Computed values

- Hf–O bond cleavage in Hf(OH)F₂-OHf(OH)₃ (a cluster model of HfO₂) by HCl in aqueous solution, 1 M pre-complexed etchant, +3 explicit H2O, new metal-ligand bond forms first: PBE0-D3(BJ)/SMD//B3LYP-D4 (remark: this method missed its lab check; includes the metal's uptake of water; the metal may hold too few waters; forms with a further bridge, which can be much lower, were left out) Gibbs energy change ΔG for forming the prereaction complex from the separated reactants at 25 °C -100.1 kJ/mol, ΔG of TS1 for Hf-Cl bond formation at 25 °C with respect to the separate reactants -78.3 kJ/mol, Gibbs energy with respect to the infinitely separated reactants of the intermediate with the bond intact and a new group other than water coordinated to the metal at 25 °C -127.1 kJ/mol, Gibbs energy of the Hf–O cleavage transition state (TS2) at 25 °C measured from the reactants at infinite separation -66.0 kJ/mol, Gibbs free energy of the product complex relative to the separated reactants at 25 °C -88.1 kJ/mol
- Ga₂O₃ in the amorphous phase, O atom (bonded to 3 Ga; 3.20 Å from the defect) at an O vacancy (charge 0; the missing O was bonded to 3 Ga; nearest metals Ga at 1.4 Å, Ga at 1.7 Å, Ga at 2.3 Å, Ga at 3.0 Å and Ga at 3.6 Å): r²SCAN (remark: such values missed their lab check; a learned potential made the glass) ¹⁷O quadrupolar coupling constant C_Q 5.04 MHz, η_Q 0.50
- zincblende ZnS, Sn dopant on a Zn site, most stable geometry for each charge state: HSE (remark: not checked against measurements) diagonal component of the isotropic elastic dipole tensor, P_11 = P_22 = P_33 (charge state +2, E_F at VBM, positive for lattice expansion) 8.9 eV
- monoclinic ZrO₂, interstitial N, N↑ − N↓ equivalent to 1 μB at q = 0 and 0 μB at q = -1, higher-lying local minimum at q = 0: DD-r2SCAN (remark: one charge is never the lowest (negative U); such values missed their lab check) Franck–Condon energy E_FC in final charge state 0, from the ground-state geometry of initial charge state -1 1.55 eV, S (q = 0, from the q = -1 geometry) 43, effective mode energy in charge state 0, one-dimensional 0/-1 configuration coordinate 32 meV, Franck–Condon energy E_FC in final charge state -1, from the ground-state geometry of initial charge state 0 1.57 eV, S (q = -1, from the q = 0 geometry) 36, effective mode energy in charge state -1, one-dimensional 0/-1 configuration coordinate 39 meV